Task: estimate the DFT-r2SCAN result for a pair made of a Ga substitutional on Al and interstitial H (Ga_Al–H_i) in α-Al2O3 (M_tot = 0 μ_B at q = -1, M_tot = 1 μ_B at q = -2) (remark: from an extrapolated curve; such values missed their lab check).
Answer: relaxation energy (charge -2, from the geometry of charge -1) 1.60 eV and Huang Rhys factor (charge -2, from the geometry of charge -1) 30

Q: What does r²SCAN ΔSCF on r²SCAN+rVV10 geometries give for a C atom (bonded to 3 H and N; one of 6 alike) of intact adsorbed HfCp(NMe2)3 on pristine Rh(111) (adsorption density 1.01 nm⁻²) (remark: not checked against measurements; partly dissociated, with a bond stretched by over 18%)?
A: The core-level C 1s binding-energy shift (relative to C bonded to 3 H and N in gaseous HfCp(NMe2)3, after adding the adsorbate-free surface's work function) is -0.12 eV.

Q: What does DFT-r2SCAN give for the recoil ejection of H from the surface of H-saturated Si(111) (one H per surface Si) after addition of 3.5 H/nm² (momentum imparted along the outward normal to the topmost atom, H, held to the surface by 1 H-Si bond, 1.15 nm² surface cell at 0 K) (remark: this method missed its lab check on differences between elements' cohesive energies)?
A: The frozen-atom removal energy (to take neutral H far away with every atom frozen) is 3.64 eV.

Q: What does r²SCAN on r²SCAN+rVV10 geometries give for the reaction Ge-Se + NH3 → Ge-NH2 + H-Se of one molecule with one Ge-Se bond in a-GeSe (for one representative 2.4 Å Ge–Se bond, attacked Ge coordinated by 4 Se, leaving Se by 2 Ge, Ge–Se–Ge angle 98°) (remark: barely checked against measurements; a learned potential made the glass; other bonds change too; probably about 0.2 eV too low, to judge by coupled cluster on molecules; includes the molecule's move from another atom, where it may react more easily; a higher saddle may lie on the way)?
A: The activation barrier (from the molecule's lowest state beside the bond) is 1.44 eV.

Q: What does DFT-PBEsol give for the band of the rock of CH3 bonded to Si (the highest in wavenumber of 3 such; 3 modes per cell) at the reacting site after the step SiMe3(NMe2) → SiMe3* + NMe2* on bare Cu(111) (0.9 nm² cell) (remark: not checked against measurements; the product may have lower forms)?
A: The infrared intensity (per cell, field normal to the surface) is 39 km/mol.

Q: What does r²SCAN+rVV10 give for the reaction Si-O + H2S → Si-SH + H-O of one molecule with one Si-O bond in amorphous SiOCN with 11% H (modelled as Si40O40N18C10H14) (at one 1.62 Å bond picked as typical, with the attacked Si bonded to 3 O and 1 N, and the leaving O to 2 Si at an angle of 120° to the bond, with the molecule beside it, before it reacts) (remark: the glass is a bond-switching model)?
A: The distance from the attacked Si to the leaving O is 1.62 Å, the distance from the attacked Si to the molecule's S is 4.47 Å, the distance from the molecule's S to the transferred H is 1.35 Å and the distance from the leaving O to the transferred H is 3.92 Å.

Task: estimate the LAK ΔSCF on r²SCAN geometries result for an O atom (of a hydroxyl; neighbours Ga at 1.96 Å (which has 5 O), In at 2.17 Å (6 O), In at 2.64 Å (7 O); H at 1.000 Å; 1.0 Å from the defect) at an O vacancy holding two H (charge +2; as one H on metal and a hydroxyl; the missing O was bonded to 1 In and 2 Ga; nearest metals Ga at 1.9 Å, In at 2.2 Å, Ga at 2.5 Å, Ga at 2.8 Å and Ga at 3.6 Å) in In-Ga-O in the amorphous phase (In:Ga at. ratio 1:2) (remark: a learned potential made the glass; without the cell's charged background, about 0.2 eV higher per unit of positive charge).
Answer: core-level O 1s binding-energy shift (relative to its element's mean in the defect-free film) 1.01 eV

Q: What does DFT-HSE06 give for C on Ge's site in Ge4SeS3 in P-1 (an ordered alloy, on the 2i site with 2 S + 1 Se neighbours at a mean 2.47 Å) (remark: unreliable, as a larger cell changes the relaxation energy greatly)?
A: The relaxation energy (electron capture at charge +1) is 0.23 eV and the mean phonon energy (electron capture at charge +1) is 26 meV.

Q: What does DFT-HSE06 give for a Sc substitutional on Sb (Sc_Sb) in BiSbTe3 in No. 10 (alloy with an ordered atomic arrangement)?
A: The distance from the Sc atom to its nearest neighbour, Te (charge 0) is 2.96 Å and the displacement of the Sc atom from the lattice site (charge 0) is 0.18 Å.

Q: What does DFT-HSE06 give for a pair made of a Hf vacancy defect and an O vacancy defect (Vac_Hf–Vac_O) in monoclinic HfO2 (on O bonded to 3 Hf at 2.08 Å on average, magnetization 1 μB per cell at charge +1 and 0 μB per cell at charge 0) (remark: the host also self-traps holes; such energies were too low in their lab check)?
A: The vertical photoionization energy (hole release from charge +1) is 3.08 eV.

Task: estimate the r²SCAN+rVV10//rev-vdW-DF2 result for the reaction Al(N(CH3)2)2* → Al(N(CH3)2)* + N(CH3)2* on Al-terminated Ni2Al3(10-11) (remark: this method puts whole depositions too far uphill).
Answer: reaction energy (each species adsorbed separately) -0.09 eV

Task: estimate the r²SCAN+rVV10 result for a single adatom of Co at a step of type A (square microfacet) on Zn(0001) (remark: the adatom is metastable, as it's lower once it enters or rearranges the surface).
Answer: distance to the nearest Zn atom (at the step's foot) 2.46 Å, Bader charge (at the step's foot) 0.03 e and magnitude of its Hirshfeld spin moment (at the step's foot) 2.03 μB

Q: What does PBEsol ΔSCF on HSE06 geometries give for a Ge atom (bonded to 1 Si at 2.42 Å and 2 Ge at 2.48 to 2.53 Å; 2.0 Å from the defect's centre; 1.8 Å into the Si0.5Ge0.5 from the interface) at a Si vacancy (charge -2; 0.7 Å into the Si0.5Ge0.5 from the interface) in a stack of fully strained Si0.5Ge0.5 epilayer on (001)-oriented silicon (remark: atoms' shifts narrowly missed their lab check; one small model of the interface; not converged with the cell's size)?
A: The core-level Ge 2p binding-energy shift (relative to the same atom without the defect) is -0.89 eV and the initial-state part of the Ge 2p shift (relative to the same atom without the defect) is -0.79 eV.

Q: What does r²SCAN+rVV10 give for a gain peak (mostly the O-H stretch of OH bonded to Hf and Si) in the infrared difference spectrum (after less before, reacting groups only, field normal to the surface, 20 cm-1 line width) of the step O-HfBr3* + H2O → O-HfBr2(OH)* + HBr (earlier: HfBr4 binds at O-H and loses Br as HBr) on α-cristobalite SiO2(101) surface with 4.9 single silanol groups per nm² (in-plane cell area of 1.6 nm²) (remark: such values missed their lab check in r2SCAN+rVV10; the product may have lower forms)?
A: The harmonic wavenumber is 3732 cm-1.

Q: What does CCSD(T) with measured sublimation enthalpies and rev-vdW-DF2's formation energy of the solid give for the reaction 7 AlH3(N(CH3)3)(g) + 3 [CuI]3(g) → Cu9Al4(s) + 3 AlI3(g) + 7 N(CH3)3(g) + 21/2 H2(g)?
A: The reaction enthalpy at 298 K is -6.04 eV.

Task: estimate the DFT-PBEsol result for P randomly substituted for Al in RuAl in No. 221 (6% of Al sites, equivalent to 2.8 per 100 total lattice sites).
Answer: root-mean-square displacement of the atoms from their lattice sites 0.06 Å and largest principal strain against the perfect crystal at equal volume (in any cell, uncertain by up to 2 points) 0.2 %

Task: estimate the transition-state theory on r²SCAN+rVV10 result for a lone Sb adatom on the bare (010) face of NiSi (space group No. 62 in the Pnma setting, b shortest) (remark: this method missed its lab check on barriers; probably depends on the cell's size; the thin slab distorts; the surface is metastable, as it has a lower form).
Answer: rate per path of hopping in the easiest direction (25 °C) 2800 s⁻¹, rate per path of hopping in the easiest direction (100 °C) 180000 s⁻¹, rate per path of hopping in the easiest direction (250 °C) 2e+07 s⁻¹ and rate per path of hopping in the easiest direction (400 °C) 2.7e+08 s⁻¹

Task: estimate the HSE06 on r²SCAN geometries result for an In atom (bonded to 5 O; 2.61 Å from the defect) at an O vacancy (charge +2; the missing O was bonded to 3 In and 1 Ga; nearest metals In at 2.0 Å, In at 2.0 Å, Ga at 2.2 Å, In at 2.6 Å and Ga at 3.7 Å) in In-Ga-O in the amorphous phase (In:Ga at. ratio 3:1) (remark: such values missed their lab check, which had only other elements; a learned potential made the glass).
Answer: quadrupole coupling C_Q of ¹¹⁵In -159 MHz

Q: What does BEEF-vdW on rev-vdW-DF2 geometries give for an ordered monolayer of the silanetriol C4H12O3Si (O-H* + R-Si(OH)3 → O-Si(OH)2R* + H2O, R = butyl) on hydroxylated rutile SnO2(110), with 4.7 terminal OH and 4.7 bridging OH per nm² (remark: not checked against measurements; sensitive to the slab's thickness; the silanes aren't cross-linked; a small difference, which magnifies errors; at one density or more, includes a rearrangement of the surface)?
A: The reaction energy per added molecule (on going from 3.11 to 4.66 per nm², negative if favourable) is 0.7 eV.

Q: What does r²SCAN+rVV10 with HSE06 band edges give for a N substitutional on S (N_S) in stibnite Sb2S3 (4c Wyckoff site, 3 Sb neighbors at an average of 2.75 Å, chemical potentials referenced to the elemental phases (Δμi = 0)) (remark: a lower state may be missing; not checked against measurements)?
A: The formation energy with Fermi level in mid gap is 1.96 eV and the most stable charge with Fermi level in mid gap is -1 e.

Q: What does HISS give for a pair made of a Li substitutional on Zn and a Li substitutional on Zn (Li_Zn–Li_Zn) in InGaZnO4 in No. 10 (cation-ordered cell, M = 1 μB at charge -1, M = 0 μB at charge -2) (remark: the pair isn't bound at some charges; such values missed their lab check)?
A: The relaxation energy (charge -1, from the geometry of charge -2) is 1.66 eV, the Huang Rhys factor (charge -1, from the geometry of charge -2) is 60, the effective phonon energy (charge -1, along the -1/-2 configuration coordinate) is 25 meV, the relaxation energy (charge -2, from the geometry of charge -1) is 1.77 eV, the Huang Rhys factor (charge -2, from the geometry of charge -1) is 48 and the effective phonon energy (charge -2, along the -1/-2 configuration coordinate) is 34 meV.

Task: estimate the ωB97M-V/SMD//B3LYP-D4 result for the aqueous cleavage of the Si-H bond of SiH3-H by F⁻ with NH4⁺ (reactants plus 3 explicit H2O, preformed etchant complex conc. 1 M, associative mechanism) (remark: this method missed its lab check).
Answer: Gibbs energy of the reactant complex relative to the separated reactants (25 °C) 25.7 kJ/mol, Gibbs energy of the first transition state relative to the separated reactants (Si-F forms, 25 °C) 59.3 kJ/mol, Gibbs energy of the intermediate relative to the separated reactants (adduct, 25 °C) 52.0 kJ/mol, Gibbs energy of the second transition state relative to the separated reactants (Si-H breaks and H transfer, 25 °C) 87.2 kJ/mol and Gibbs energy of the product complex relative to the separated reactants (25 °C) -28.8 kJ/mol

Q: What does DFT-HSE06 give for a Rh substitutional on Ga (Rh_Ga) in beta-Ga2O3 (on Ga bonded to 6 O at 2.00 Å on average, magnetization 1 μB per cell at charge +1 and 0 μB per cell at charge 0) (remark: the host also self-traps holes; such barriers missed their lab check, and real ones can be far lower)?
A: The classical capture barrier from the configuration-coordinate curves (hole capture at charge 0) is 0.21 eV and the Marcus capture barrier (hole capture at charge 0) is 0.19 eV.

Task: estimate the DFT-r2SCAN result for an In atom (bonded to 6 O; 3.91 Å from the defect) at an O vacancy holding one H (charge -1; as H on metal; the missing O was bonded to 1 In, 1 Ga and 1 Zn; nearest metals Ga at 1.5 Å, In at 1.8 Å, Zn at 2.1 Å, In at 3.6 Å and In at 3.6 Å) in amorphous InGaZnO_x (In/Ga/Zn molar ratio 2/1/1) (remark: not checked against measurements; a learned potential made the glass; it may ionize in a larger cell; metals trap two of the electrons, and in HSE06 such forms are almost never as stable as charge +1; without the cell's charged background, about 0.2 eV higher per unit of positive charge; with the core hole its sign may differ).
Answer: initial-state In 1s binding-energy shift (relative to its element's mean in the defect-free film) -0.30 eV and initial-state In 1s binding-energy shift (relative to the same atom without the defect) -0.09 eV

Q: What does DFT-PBEsol give for the band of the C-C stretch of CH3 bonded to C (mixed with the N-C stretch of CH2 bonded to C and N; rock of CH3 bonded to C; the lower in wavenumber of 2 such; 3 modes per cell) at the reacting site after the step N-H* + Hf(NEtMe)4 → N-Hf(NEtMe)3* + HNEtMe on AlN(10-10) with NH2 and H coadsorbed one per site on all first-layer Al and N atoms respectively (in-plane cell area of 0.9 nm²) (remark: not checked against measurements; the product may have lower forms; rough, from few k-points)?
A: The infrared intensity (per cell, summed over both in-plane directions) is 190 km/mol.

Q: What does DFT-r2SCAN give for the bcc W(110) / Mo-terminated A15 Mo3Si(001) junction (bottom layer named first, 20:6 surface-cell coincidence, residual strain ≤ 1.7%, close-packed rows at 10° to those of the preceding crystal) (remark: an idealized interface; a layer is distorted or partly rebuilt; a lower structure may exist)?
A: The shortest W-Si distance (between the lower W and the upper Mo3Si) is 2.52 Å and the shortest W-Mo distance (between the lower W and the upper Mo3Si) is 2.55 Å.

Task: estimate the PBEsol on rescaled r²SCAN geometries result for interstitial S in NbAl3 in I4/mmm (under 1 bar of S2, if no compound forms) (remark: not checked against measurements).
Answer: log10 of the solubility in S atoms per host atom (100 °C) -41.5, log10 of the solubility in S atoms per host atom (400 °C) -25.3 and log10 of the solubility in S atoms per host atom (800 °C) -17.8

Q: What does r²SCAN+rVV10 give for one Ar atom in a-HfAl2O5 (at one cell's bottleneck, in a ring of 4 Al, 1 Hf and 5 O atoms, centred 0.97 Å from the nearest atom of the undisturbed glass, closest contact Ar to Al 2.41 Å, at the transition state) (remark: a learned potential made the glass; bonds of the glass change; a lower path may be missing)?
A: The Bader charge of Ar is -0.08 e, the largest displacement of an atom of the glass is 1.87 Å, the strain energy of the glass is 3.29 eV and the strain energy that stays once the gas is removed is 1.31 eV.

Task: estimate the r²SCAN+rVV10//rev-vdW-DF2 result for the reaction CH3CH2OH* → CH2CH2OH* + H* on Ru(0001) precovered with 0.6 cymene per nm² (1.59 nm² cell, cymene: p-cymene) (remark: not checked against measurements).
Answer: reaction energy (each species adsorbed separately) -0.20 eV

Q: What does r²SCAN+rVV10//rev-vdW-DF2 give for atomic oxygen adsorbed on the Mo(321) surface at a cyclopentadienyl precoverage of 2.4 nm⁻² (in-plane cell area 1.67 nm²) (remark: the same calculation in rev-vdW-DF2 missed its lab check on clean surfaces; the layer has a lower arrangement that the search missed; the clean surface's cell may differ in width)?
A: The change in adsorption energy from the clean surface (positive if weaker) is 0.11 eV.

Q: What does rev-vdW-DF2 give for the reaction CH3OH* → CH3O* + H* on Si/Ti-terminated Ti5Si3(0001) (remark: this method missed its lab check; the program warned about an electronic state; the saddle is mainly another motion than the bond's breaking)?
A: The activation barrier from the adsorbed reactant is 0.17 eV and the energy of the transition state relative to the gas-phase reactant is -0.91 eV.

Task: estimate the DFT-r2SCAN result for vacancy-assisted Be migration in MoP in No. 187 (substitutional on the Mo site, paired with V_Mo) (remark: not checked against measurements; a structure wasn't relaxed in its final electronic state).
Answer: solute-vacancy binding energy (positive if they attract) 0.27 eV